DFT results

Q: What does r2SCAN give for TiWFe4Al2 (space group R3m)?
A: The volume per atom is 13.1 Å^3/atom.

Q: What does r2SCAN give for Ni5Zn3Al2 (space group C2/m) (remark: the magnetic order is undecided)?
A: The maximum atomic magnetic moment μ_max is 0.16 μB, the magnetization is 0.07 T, the absolute spin polarisation at the Fermi level is 2 % and the lowest energy among non-FM spin configurations, referenced to FM is 1 meV per magnetic atom.

Q: What does r2SCAN give for the (103) surface of Y2SbO2 (space group I4/mmm)?
A: The specific surface energy is 0.86 J/m².

Q: What does HSE06 give for SrSn3O4 (space group P-62c)?
A: The heat of formation is -1.66 eV per atom.

Q: What does r2SCAN give for NaNbSiO5 (space group P2_1/c)?
A: The volume per atom is 12.2 Å^3/atom.

Task: estimate the r2SCAN result for Ni9Zn2Ga6Al (space group P1).
Answer: heat of formation -0.38 eV per atom

Q: What does r2SCAN+rVV10 give for InNbMoO7 (space group Pca2_1)?
A: The ρ is 5.67 g/cm³, the E_compound − E_competing phases is 64 meV/atom and the cohesion energy is 5.85 eV per atom.

Q: What does r2SCAN+rVV10 give for Cs3YF6 (space group Ia-3)?
A: The shear modulus G is 7 GPa and the Young's modulus (Y) is 19 GPa.